Calculations on interstitial H in C (Fd-3m) (charge 0, spin 1/2, about D3d symmetry, nucleus: C with 4 C at 1.52 to 1.54 Å, 3.68 Å from the atom with the most spin, mean of 6 alike) with r²SCAN on HSE06 geometries yield an atomic spin population (Voronoi partitioning) of 0.007 electrons. Calculations on a Ga atom (bonded to 5 O; 2.91 Å from the defect) at interstitial H (charge +1; as a hydroxyl; nearest metals In at 2.6 Å, In at 2.7 Å, In at 2.8 Å, Ga at 2.9 Å and In at 3.5 Å) in In-Ga-O in the amorphous phase (In:Ga at. ratio 3:1) with DFT-r2SCAN (remark: not checked against measurements; a learned potential made the glass; without the cell's charged background, about 0.2 eV higher per unit of positive charge; with the core hole its sign may differ) yield a ΔE_B(Ga 1s, initial state) with respect to the pristine-film Ga average of 0.10 eV and an initial-state contribution to the Ga 1s binding energy shift, referenced to the same atom with no defect present of 0.07 eV. With transition-state theory on r²SCAN+rVV10, we obtain for the reaction [CHO2]* + Hf(NMe2)4 → NMe2* + [CHO2]Hf(NMe2)3* (Hf(NMe2)4 = tetrakis(dimethylamido)hafnium) at a full inhibitor layer of HCOOH (bound by HCOOH → CHO2* + ½ H2; 7.4 per nm²) on bare W(110) (1.48 nm² cell, gas at 10 Pa) (remark: not checked against measurements; from a constrained structure, not a true saddle; with estimated vibrations) a log10(ν / s⁻¹) of the reaction out of the adsorbed state at 250 °C of 13.1 and a base-10 logarithm of the unimolecular rate constant from the adsorbed state in s⁻¹ at 250 °C of -36.4. With r²SCAN ΔSCF on r²SCAN+rVV10 geometries, we obtain for a surface Zr atom (bonded to 6 O and H; 0.9 Å below the adsorbate-free surface's top heavy atom) beside reacted B2H6 (rearranged) on bare monoclinic-phase ZrO2 (-111) substrate (adsorbate coverage of 0.75 per nm²) (remark: its lab check passed, but had no case like this; other products may be lower; less sure for a transition metal in a compound) a Zr 3d5/2 binding energy shift relative to the substrate peak of 0.02 eV, an initial-state component of the Zr 3d5/2 binding energy shift with respect to the substrate line of -0.02 eV and a final-state (screening) contribution to the Zr 3d5/2 binding energy shift from the substrate line of 0.04 eV. With PBEsol + defect scattering theory, we obtain for Al incorporated on the Si sublattice (Al_{Si}) in nickel disilicide (NiSi2) (Fm-3m, cubic) (remark: not checked against measurements; the real crystal may never be dilute in its defects) a residual resistivity per atomic percent in the dilute limit of 1.68 μΩ cm per at.%. With harmonic transition-state theory on RPBE//rev-vdW-DF2, we obtain for the reaction BH2N(C(CH3)(NCH3))(CH3)* → Me-amd* + BH2* on Cu(111) (Me-amd: N,N'-dimethylacetamidinate) a 300 °C reverse rate constant per site at unit coverages, log10(k/s⁻¹) of 10.6 and a log10 of the reactive sticking coefficient at 300 °C of -18.9. With CCSD(T)//ωB97X-D3(BJ), we obtain for gaseous MoF4(NH2) (name: amidotetrafluoromolybdenum) (remark: not checked against measurements; a large triples correction) an IE_v of 9.72 eV. Calculations on AlMe3 adsorbed on AlN(0001), with NH2 on three in four of the top Al atoms and NH3 on the rest (adsorbed without dissociation, 1.00/nm²) with ωB97M-V//r²SCAN+rVV10 (remark: not checked against measurements; the slab has an unscreened polarization field) yield a ΔE_ads relative to ½ Al2(CH3)6(g) of -0.69 eV. Calculations on the reaction MoF5* + H2 → MoHF4* + HF on amorphous Ta2O5 (4.7 OH per nm²) that has undergone O-H* + MoF6 → O-MoF5* + HF (1.27 nm² surface unit cell, gas-phase pressure of 10 Pa) with transition-state theory on HSE06-D3(BJ)//r²SCAN+rVV10 (remark: not checked against measurements; a lower path may exist; one patch of a glass that a learned potential made; the precursor's own reaction is doubtful; the slab has a lower form) yield a log10(r_net / s⁻¹) per site at 150 °C, competing reactions neglected of -14.7, a log10(r_net / s⁻¹) per site at 250 °C, competing reactions neglected of -11.5, a log10(r_net / s⁻¹) per site at 350 °C, competing reactions neglected of -9.3 and a log10(r_net / s⁻¹) per site at 450 °C, competing reactions neglected of -7.8. With r²SCAN+rVV10, we obtain for a shorted capacitor of wurtzite Al0.67Sc0.33N (0001) between Pt(111) electrodes (8 cation planes thick, ordered alloy with zigzag chains of the rarer cation, fcc Pt strained to fit the film, abrupt single-domain model, with 1/3 N added for each outermost cation at its top interface, polarized away from the top interface, at the interface that the polarization points away from) (remark: not checked against measurements) a distance between the film's outermost cation plane and the first electrode plane of 2.92 Å, a buckling of the interfacial electrode plane of 0.19 Å, a Bader charge per unit area of the electrode half nearer the interface of 1.32 e/nm², a mean Bader charge on the outermost nitrogen atoms of the film of -1.42 e and a maximum height of the film's N atoms above its outermost cation plane of 1.89 Å. With transition-state theory on RPBE//r²SCAN+rVV10, we obtain for the etch step (*Ge)2(*GeH)GeH + NH3(g) → (*Ge)(*GeH)GeH(NH2) + *GeH (NH3 breaking the Ge-Ge back bond) on Ge(100)-(2×1):H with one H per dimer atom (simulation cell of 1.28 nm²) (remark: r2SCAN+rVV10 missed its lab check on barriers) a log₁₀ of the barrier-crossing rate (s⁻¹ per free site) from the gas phase at 25 °C and 1 Torr of -27.5, a log₁₀ of the barrier-crossing rate (s⁻¹ per free site) from the gas phase at 250 °C and 1 Torr of -14.7 and a log₁₀ of the barrier-crossing rate (s⁻¹ per free site) from the gas phase at 600 °C and 1 Torr of -7.7. Calculations on the reaction of the F⁻ anion with SiH(GeH3)2–GeH3 (model compound for SiGe) that cleaves the Si–Ge linkage in water (3 additional explicit H₂O, etchant at 1 mol L⁻¹, associative reaction path) with PBE0-D3(BJ)/SMD//B3LYP-D4 (remark: this method missed its lab check; ωB97M-V's barriers for Ge and SiGe are far above those from measured etch rates) yield a Gibbs free energy barrier at 25 °C (largest rise from the reactants or any preceding minimum) of 103.9 kJ mol⁻¹ and a per-bond log10 TST rate (rate in s⁻¹) for 1 M etchant at T = 25 °C of -5.4. With ωB97M-V//ωB97X-D3(BJ), we obtain for the gas-phase dissociation Mo(EtCp)(CO)2(NO) → Mo(CO)2(NO) + EtCp (remark: not checked against measurements; the double hybrid and the other functionals disagree) an energy required to break the bond at T = 0 K of 5.13 eV. With DFT-HSE06, we obtain for La3Pd4 (R-3) (r2SCAN structure) a ballistic conductance per unit area across the (0001) plane of 0.377 ×10¹⁵ S/m², a ballistic conductance per unit area across the (10-10) plane of 0.247 ×10¹⁵ S/m², a ballistic conductance per unit area across the (11-20) plane of 0.248 ×10¹⁵ S/m² and a ballistic conductance per unit area across the (10-11) plane of 0.354 ×10¹⁵ S/m². With rev-vdW-DF2, we obtain for cyclo[CCHCHCHCHCH] adsorbed on Si-terminated tetragonal MoSi2(112) (remark: this method missed its lab check) an energy of formation from CH4(g) and H2(g) of 5.70 eV. With PBE0-D3(BJ)//ωB97X-D3(BJ), we obtain for gaseous RhCp(CO)(N2) (name: carbonyl(cyclopentadienyl)(dinitrogen)rhodium) (remark: not checked against measurements) an IE_v of 7.21 eV, an adiabatic ionization energy of 7.02 eV, an adiabatic EA (anion relaxes to weakly associated fragments) of 0.43 eV and a VDE (fragmented anion, loosely held together) of 1.80 eV. With PBE0-D3(BJ)/SMD//B3LYP-D4 with no outer waters, we obtain for the aqueous equilibrium [In(H2O)6]³⁺ + C5H10NO2S⁻ ⇌ [In(C5H10NO2S)(H2O)4]²⁺ + 2 H2O (ligand, in any protonation state: L-methioninate) (remark: the same calculation in ωB97M-V/SMD missed its lab check; the method's mean absolute error on like measurements is 8.8 log units) a log10 of the association constant at 25 °C of 19.7. With ωB97X-D3(BJ), we obtain for gaseous BCl(OH) (name: chloro(hydroxo)boron) a net atomic charge of boron in the Hirshfeld scheme of 0.12 e, a net atomic charge of chlorine in the Hirshfeld scheme of -0.08 e, a net Hirshfeld charge of the hydroxide ligand of -0.05 e, a Hirshfeld atomic spin population of boron of 0.76, a Hirshfeld atomic spin population of chlorine of 0.14 and a Hirshfeld spin on the coordinated OH group of 0.11. With DFT-r2SCAN, we obtain for the 13 O atoms (those within 4 Å of the defect) at an O vacancy (charge 0; the missing O was bonded to 2 Ga and 1 Zn; nearest metals Zn at 1.5 Å, Ga at 1.5 Å, Ga at 2.6 Å, In at 3.3 Å and In at 3.8 Å) in amorphous InGaZnO4 with a low mass density of 5.24 g cm⁻³ (remark: not checked against measurements; a learned potential made the glass; includes a lasting rearrangement of the glass) an average initial-state O 1s core-level binding energy shift relative to the same atoms in the defect-free structure of -0.22 eV. With harmonic transition-state theory on r²SCAN+rVV10//rev-vdW-DF2, we obtain for the reaction CH3CH2CH2* → CH3CHCH2* + H* on Ru/Si-terminated CsCl-type RuSi(110) (remark: the same calculation in rev-vdW-DF2 missed its lab check on barriers) a log10 of the forward rate constant in s⁻¹ at 200 °C of 6.1, a log10 of the forward rate constant in s⁻¹ at 300 °C of 7.3, a log10 of the forward rate constant in s⁻¹ at 400 °C of 8.2 and a 300 °C reverse rate constant per site at unit coverages, log10(k/s⁻¹) of 5.7. Calculations on an In atom (bonded to 5 O; 3.83 Å from the defect) at interstitial H (charge -1; as H on metal; nearest metals In at 1.8 Å, In at 2.0 Å, In at 2.5 Å, In at 3.3 Å and In at 3.7 Å) in amorphous-phase In2O3 with LAK on r²SCAN geometries (remark: such values missed their lab check, which had only other elements; a learned potential made the glass; usually not the lowest form at this charge) yield a quadrupole coupling constant C_Q of ¹¹⁵In of 104 MHz. Calculations on a Ga atom (bonded to 5 O at 1.90 to 1.97 Å) in a-InGaZnO (In:Ga:Zn = 2:3:1) (melt-quench model no. 1, without defects) with LAK on r²SCAN geometries (remark: such values missed their lab check; a learned potential made the glass) yield a NQCC C_Q for Ga-71 of -13.8 MHz. Calculations on the gas-phase dissociative electron attachment e⁻ + SiBr(OMe)3 → Si(OMe)3 + Br⁻ with r²SCAN-D4//ωB97X-D3(BJ) (remark: not checked against measurements) yield a thermodynamic threshold (T = 0 K) of 0.99 eV. Calculations on a Ga vacancy (V_{Ga}) in zinc-blende gallium arsenide (F-43m, cubic) (charge 0, spin 3/2, about C3v symmetry, nucleus: As with 4 Ga at 2.45 to 2.47 Å, 7.96 Å from the atom with the most spin, mean of 3 alike) with DD-PBE0 on HSE06 geometries yield a C_Q(⁷⁵As) of 9.69 MHz and an atomic spin population (Voronoi partitioning) of 0.038 electrons.